{"formula": "otherwise bare Ge(001)-(2×1)", "case": "reaction CH(CH3)2* → H* + C3H6(g) (β-hydride elimination; the group's β H atom goes to a surface Ge atom that is two bonds from its site) at the two atoms of one dimer (Ge-CH(CH3)2 and Ge-H), 2.56 nm² surface cell", "xc": "r2SCAN+rVV10", "remark": "not checked against measurements", "reaction energy (to the separated products) [eV]": 1.91, "reaction energy (to the adsorbed products, before desorption) [eV]": 1.04, "desorption energy of the gaseous product [eV]": 0.87}
{"formula": "decomposition of surface-bound CH2C(O)CHCHCHC to surface-bound CH2C(O)CCHCHC and hydrogen adatom on Pt(111)", "xc": "r2SCAN+rVV10//rev-vdW-DF2", "remark": "not checked against measurements", "reaction energy (each species adsorbed separately) [eV]": 0.11}
{"formula": "reaction CH3OH* → CH3* + OH* on Ir(111) precovered with 1.9 (MeCp) per nm²", "case": "surface cell area 1.61 nm²", "xc": "RPBE//rev-vdW-DF2", "remark": "not checked against measurements", "reaction energy (each species adsorbed separately) [eV]": 0.14}
{"formula": "amorphous Hf2Si2O5N2", "case": "reaction Si-O + NH3 → Si-NH2 + H-O of one molecule with one Si-O bond, at one 1.59 Å bond picked for a low transition state, with the attacked Si bonded to 3 O and 1 N, and the leaving O to 1 Si and 1 Hf at an angle of 132° to the bond", "xc": "PBE0-D3(BJ) on r2SCAN+rVV10 geometries", "remark": "the same calculation in r2SCAN+rVV10 missed its lab check on reaction energies; a learned potential made the glass; other bonds change too; the search is unsure in glasses with a metal", "reaction energy (from the free gas and the empty glass, negative if favourable) [eV]": -0.19}
{"formula": "decomposition of surface-bound CH3CHCH to surface-bound CH2CHCH and hydrogen adatom on Rh(100)", "xc": "RPBE//rev-vdW-DF2", "remark": "not checked against measurements", "reaction energy (each species adsorbed separately) [eV]": -0.15}
{"formula": "otherwise uncovered Si0.5Ge0.5(001)-2×1, commensurate with the silicon lattice at −2.0% strain", "case": "reaction In(CH3)2* → InCH3* + CH3* (decomposition of an adsorbed fragment; the group's CH3 moves to a surface Si atom that is three or more bonds from its site, and its In atom bonds to a surface Si atom that is two bonds from its site) at the two atoms of one dimer (Si-In(CH3)2 and Si-CH3), 2.36 nm² surface cell", "xc": "HSE06-D3(BJ)//r2SCAN+rVV10", "remark": "not checked against measurements; a state with two lone dangling bonds may have a lower, spin-polarized form; one random arrangement of the alloy; the initial surface has a lower form", "reaction energy [eV]": -1.47}
{"formula": "reaction Zr(MeCp)* → Zr* + (MeCp)* on Al-terminated D023-ZrAl3(110)", "xc": "r2SCAN+rVV10//rev-vdW-DF2", "remark": "this method puts whole depositions too far uphill", "reaction energy (each species adsorbed separately) [eV]": 2.03}
{"formula": "GeSe (amorphous)", "case": "reaction Ge-Ge + NH3 → Ge-NH2 + H-Ge of one molecule with one Ge-Ge bond, at one representative 2.47 Å bond, attacked Ge coordinated to 2 Se and 2 Ge, leaving Ge coordinated to 2 Se and 2 Ge at 91°, 102° and 151° to that bond", "xc": "rev-vdW-DF2 on r2SCAN+rVV10 geometries", "remark": "the same calculation in r2SCAN+rVV10 missed its lab check on reaction energies; a learned potential made the glass", "reaction energy (from the free gas and the empty glass, negative if favourable) [eV]": 1.79}
{"formula": "the reaction Hf(NH2)I3* → Hf(NH2)I2* + I* on Hf/N-terminated HfN(100)", "xc": "rev-vdW-DF2", "remark": "this method puts whole depositions too far uphill", "reaction energy (each species adsorbed separately) [eV]": 0.60}
{"formula": "WOF* → WF* + O* on Si-terminated tetragonal WSi2(112) with 9.6 O/nm² preadsorbed", "case": "surface cell area 1.24 nm²", "xc": "RPBE//rev-vdW-DF2", "remark": "this method puts whole depositions too far uphill; the surface itself rearranges; the layer rearranges into a higher form than its reference, and a lower one may exist; the layer rearranges into a lower form than its reference; an adsorbed state may be short-lived; the layer has a lower arrangement that the search missed; the search may have missed a lower arrangement of the layer; may include a further rebuilding of the surface", "reaction energy (each species adsorbed separately) [eV]": 0.09}
{"formula": "splitting of surface-bound SiHI3 into surface-bound SiHI2 and one iodine adatom on the molybdenum/silicon-terminated (110) face of tetragonal MoSi2", "xc": "rev-vdW-DF2", "remark": "not checked against measurements", "reaction energy (each species adsorbed separately) [eV]": -0.62}
{"formula": "bond scission in H2O* yielding OH* + H* on Si-terminated HfSi(210) (axes chosen so that b < c < a)", "xc": "optB88-vdW//rev-vdW-DF2", "remark": "not checked against measurements", "reaction energy (each species adsorbed separately) [eV]": -0.60}
{"formula": "reaction MoCl5* + SiH3* → MoCl4* + SiH3Cl* on the Si-terminated Mo5Si3(110) surface", "xc": "rev-vdW-DF2", "remark": "this method puts whole depositions too far uphill; a bond is so stretched that an adsorbate may be little more than its pieces", "reaction energy (each species adsorbed separately) [eV]": -0.26}
{"formula": "Al–ligand bond scission on Al-terminated Ni2Al3(10-11) (Al(N(CH3)2)Cl2* → AlCl2* + N(CH3)2*)", "xc": "rev-vdW-DF2", "remark": "this method puts whole depositions too far uphill", "reaction energy (each species adsorbed separately) [eV]": 0.36}
{"formula": "otherwise bare InN(10-10)", "case": "reaction SiH3* → SiH2* + H* (decomposition of an adsorbed fragment; the group's H moves to a surface N atom that is two bonds from its site, and its Si atom bonds to a surface In atom that is three or more bonds from its site) at two bonded surface atoms (In-H and N-SiH3), 1.61 nm² surface cell", "xc": "HSE06-D3(BJ)//r2SCAN+rVV10", "remark": "not checked against measurements; its electronic state is in doubt", "reaction energy (to the product, at the best site found) [eV]": -0.67}
{"formula": "GaF3(01-12) at its fivefold site", "case": "ligand transfer F* + HCl → Cl* + HF, which hands Cl to a top Ga atom (originally bonded to 5 F), 2.01 nm² cell", "xc": "rev-vdW-DF2//r2SCAN+rVV10", "remark": "not checked against measurements; the ligand ends on another atom", "reaction energy (from the most strongly bound state found to the separated products) [eV]": 1.20}
{"formula": "hydroxylated α-Al2O3(0001) with 15.3 bridging OH/nm²", "case": "reaction O-H* + O-BCl2* → (O)2BCl* + HCl (later ligand exchange; following O-H* + BCl3 → O-BCl2* + HCl; the grafted B is bonded to one O of the surface), 1.37 nm² surface cell", "xc": "rev-vdW-DF2//r2SCAN+rVV10", "remark": "not checked against measurements", "reaction energy (to the separated products, at the best site found) [eV]": -0.21}
{"formula": "elementary step Mo((CH3)3CN)2(NH2)* → Mo((CH3)3CN)2* + NH2* on the Mo/N-terminated β-Mo2N(001) surface", "xc": "r2SCAN+rVV10//rev-vdW-DF2", "remark": "this method puts whole depositions too far uphill; the program warned about an electronic state", "reaction energy (each species adsorbed separately) [eV]": -0.21}
{"formula": "surface reaction CH3C(CH2)N_ads → CH2C(CH2)N_ads + H_ads on NiSi(010) terminated by both Ni and Si atoms (axis convention b < a < c)", "xc": "RPBE//rev-vdW-DF2", "remark": "not checked against measurements", "reaction energy (each species adsorbed separately) [eV]": 0.02}
{"formula": "the reaction H2O* + O* → 2 OH* on Si/Ti-terminated Ti5Si3(0001)", "xc": "optB88-vdW//rev-vdW-DF2", "remark": "not checked against measurements; the program warned about an electronic state; an adsorbed atom has sunk below the surface", "reaction energy (each species adsorbed separately) [eV]": -0.30}
{"formula": "α-cristobalite SiO2(101) surface with 4.9 single silanol groups/nm²", "case": "reaction O-H* + In(NMe2)3 → O-In(NMe2)2* + HNMe2 (first ligand exchange), 1.63 nm² supercell", "xc": "RPBE//r2SCAN+rVV10", "remark": "not checked against measurements; other bonds change too", "reaction energy (from the separated reactants to the separated products) [eV]": -1.44, "reaction energy (from the separated reactants to the adsorbed products, before desorption) [eV]": -1.58, "desorption energy of the gaseous product [eV]": 0.14}
{"formula": "Si(110), with one H on each top Si atom", "case": "etch step (*Si)SiCl3 → *SiCl + SiCl2(g) (SiCl2 leaving; once the site has reacted with 2 HCl), 1.25 nm² cell", "xc": "HSE06-D3(BJ)//r2SCAN+rVV10 with a CCSD(T) cluster correction", "remark": "r2SCAN+rVV10 missed its lab check on desorption; may include the relief of strain in an etched pit; other bonds change too", "reaction energy (to the separated products) [eV]": -0.46, "desorption energy of the gaseous product [eV]": 0.45}
{"formula": "the reaction NH3* → NH2* + H* on Mo(110) precovered with 2.3 (EtCp) per nm²", "case": "1.75 nm² cell", "xc": "r2SCAN+rVV10//rev-vdW-DF2", "remark": "not checked against measurements", "reaction energy (each species adsorbed separately) [eV]": -1.26}
{"formula": "the reaction cyclo[C(CH2)CCHCHCH]* → cyclo[C(CH)CCHCHCH]* + H* on Si-terminated PtSi(011) (axes b < a < c) precovered with 15.8 Si per nm²", "case": "1.58 nm² cell", "xc": "optB88-vdW//rev-vdW-DF2", "remark": "not checked against measurements; the surface itself rearranges; the layer rearranges into a lower form than its reference; an adsorbed state may be short-lived; the search may have missed a lower arrangement of the layer", "reaction energy (each species adsorbed separately) [eV]": 0.18}
{"formula": "reaction NH* → H* + N* on Al/Cu-terminated η2-CuAl(001) (axes b < c < a)", "xc": "r2SCAN+rVV10//rev-vdW-DF2", "remark": "not checked against measurements", "reaction energy (each species adsorbed separately) [eV]": 0.41}
{"formula": "otherwise bare GaAs(110)", "case": "reaction AsH3(g) + CH3* → AsH2* + CH4(g) (exchange with a surface group; the molecule's H atom bonds to the surface group's C atom, and the rest of the molecule stays on the surface) at a surface Ga atom, neighbouring As site occupied by H, cell area 1.35 nm²", "xc": "ωB97M-V//r2SCAN+rVV10", "remark": "not checked against measurements", "reaction energy (from the separated reactants to the separated products) [eV]": -0.87, "reaction energy (from the separated reactants to the adsorbed products, before desorption) [eV]": -1.14}
{"formula": "otherwise clean Si(001)-2×1, with one P atom in the nearest like top site that isn't bonded to the site", "case": "reaction SiH2Cl* → SiH2* + Cl* (decomposition of an adsorbed fragment; the group's Cl moves to a surface Si atom that is three or more bonds from its site, and its Si atom bonds to a surface Si atom that is two bonds from its site) at the two atoms of one dimer (Si-SiH2Cl and Si-Cl), 2.36 nm² cell", "xc": "rev-vdW-DF2//r2SCAN+rVV10", "remark": "not checked against measurements; the reference surface relaxed to a lower form", "reaction energy (to the product, at the best site found) [eV]": -0.70}
{"formula": "β-Si3N4(10-10) surface with 4.5 NH2 groups and 4.5 NH groups per nm²", "case": "etch step (*N)3SiF + HF(g) + H2O(g) → (*N)2SiF2 + *NH + H2O(g) (HF breaking the Si-N back bond, with H2O as the proton's relay), 1.32 nm² surface cell", "xc": "RPBE//r2SCAN+rVV10", "remark": "not checked against measurements", "reaction energy (from the separated reactants to the separated products) [eV]": -0.04, "reaction energy (from the separated reactants to the separated products, at the best site found) [eV]": -0.30}
{"formula": "fluorinated (-111) surface of monoclinic HfO2 with 18.3 F atoms per nm²", "case": "etch step *HfF4 + *O + HF(g) + H2O(g) → *HfF4-F + *O-H + H2O(g) (HF splitting its H-F bond over HfF4 and O, with H2O as the proton's relay), 1.31 nm² cell, Hf site starting with 1.96, 1.98 and 2.22 Å bonds to O and 2.01, 2.05, 2.14 and 2.34 Å bonds to F", "xc": "RPBE//r2SCAN+rVV10", "remark": "not checked against measurements; an adsorbed atom ends beneath the surface; other bonds change too; the surface is metastable, as it has a lower form", "reaction energy (from the separated reactants to the separated products, at the best site found) [eV]": -0.26}
{"formula": "SiOCN (amorphous, 11 at% H, model formula Si40O40N18C10H14)", "case": "reaction Si-N + CH3OH → Si-OCH3 + H-N of one molecule with one Si-N bond, one representative bond, length 1.72 Å, reacting Si center with 2 O and 2 N neighbors, departing N with 3 Si at 122° and 127° relative to the bond", "xc": "PBE0-D3(BJ) on r2SCAN+rVV10 geometries", "remark": "the same calculation in r2SCAN+rVV10 missed its lab check on reaction energies; the glass is a bond-switching model; other bonds change too; the attacked bond doesn't fully break", "reaction energy (from the free gas and the empty glass, negative if favourable) [eV]": 1.01}
{"formula": "reaction [CH3][N]1[SiH]2[N]([CH3])[C]12[CH3]* → cyclo[C(CH3)(NCH3)N(CH3)SiH]* on Co(0001)", "xc": "optB88-vdW//rev-vdW-DF2", "remark": "not checked against measurements", "reaction energy (each species adsorbed separately) [eV]": 0.98}
{"formula": "HCHO* → HCO* + H* on Ru(0001) precovered with 1.3 hfac nm⁻²", "case": "1.59 nm² cell, hfac: hexafluoroacetylacetonate", "xc": "RPBE//rev-vdW-DF2", "remark": "not checked against measurements", "reaction energy (each species adsorbed separately) [eV]": -0.35}